DFT results

crystal; symmetry; system; method; remark; result
the reaction Ru(CH2CHCHCH2)(PhEt)(g) + 24 N2O(g) → Ru(s) + 12 CO2(g) + 8 H2(g) + 24 N2(g); -; PhEt: ethylbenzene; r²SCAN+rVV10//rev-vdW-DF2; this method missed its lab check, putting depositions too far uphill; "ΔE_elec of reaction -56.25 eV; thermodynamic driving force as ΔG of reaction at 200 °C, each gas at 1 bar -71.37 eV; thermodynamic driving force as ΔG of reaction at 300 °C, each gas at 1 bar -74.01 eV; thermodynamic driving force as ΔG of reaction at 400 °C, each gas at 1 bar -76.71 eV"
InGaZnO4; P2/m, #10; vacancy-Al pair (V_Ga–Al_Ga), Ga and Zn ordered in rows, charge -2, spin 1/2, about Cs symmetry, nucleus: Al with 5 O at 1.81 to 1.91 Å, part of the defect, 1.83 Å from the atom with the most spin; DD-PBE0 on HSE06 geometries; the isotropic part lacks core polarization; "²⁷Al isotropic hyperfine coupling constant -28.0 MHz; ²⁷Al anisotropic hyperfine constant b (A∥ = a + 2b) 0.92 MHz"
gaseous AuMe(N2); -; name: (dinitrogen)(methyl)gold; r²SCAN-D4//ωB97X-D3(BJ); not checked against measurements; "IE_v 9.41 eV; adiabatic ionization energy 9.30 eV; adiabatic electron affinity E_ea 0.24 eV; VDE (anion) 0.87 eV"
hydroxylated monoclinic HfO2(-111), with 2.3 terminal OH, 2.3 bridging OH and 2.3 H2O per nm²; -; etch step *Hf + *OH + HF(g) → *Hf-F + H2O(g) (HF turning OH into H2O), 1.31 nm² cell; ωB97M-V//r²SCAN+rVV10; "not checked against measurements; a better way to the gas may need less"; overall barrier including desorption (largest rise from any state to a later one) 1.12 eV